Calculated properties

Formula & Case & Method & Remark & Result \\
\hline
gaseous ReS3 & name: rhenium trisulfide & binary-encounter-Bethe (BEB) theory on G0W0 levels//ωB97X-D3(BJ) & not checked against measurements & peak total electron-impact ionization cross section 16.9 Å²; electron energy at the peak of the ionization cross section 62 eV \\
gaseous SiFClBr2 & name: dibromochlorofluorosilane & binary-encounter-Bethe (BEB) theory on G0W0 levels//ωB97X-D3(BJ) & this method missed its lab check & peak total electron-impact ionization cross section 14.5 Å² \\
gaseous GaH2(NHtBu) & name: (tert-butylamido)dihydridogallium & binary-encounter-Bethe (BEB) theory on G0W0 levels//ωB97X-D3(BJ) & this method missed its lab check & peak total electron-impact ionization cross section 18.1 Å² \\
gaseous Si(CF3)2 & name: bis(trifluoromethyl)silicon & binary-encounter-Bethe (BEB) theory on G0W0 levels//ωB97X-D3(BJ) & this method missed its lab check & peak total electron-impact ionization cross section 12.8 Å² \\